HSE06 hybrid DFT gives a mercury atom occupying a hafnium lattice site in monoclinic hafnium dioxide [P21/c] (spin state with total moment 0 μB for defect charge 0 and 1 μB for defect charge -1) (remark: a lower electronic state was found; one vibration describes it poorly; such values missed their lab check) a Huang Rhys factor (charge 0, from the geometry of charge -1) of 19, an effective phonon energy (charge 0, along the 0/-1 configuration coordinate) of 74 meV, a Huang Rhys factor (charge -1, from the geometry of charge 0) of 130 and an effective phonon energy (charge -1, along the 0/-1 configuration coordinate) of 31 meV.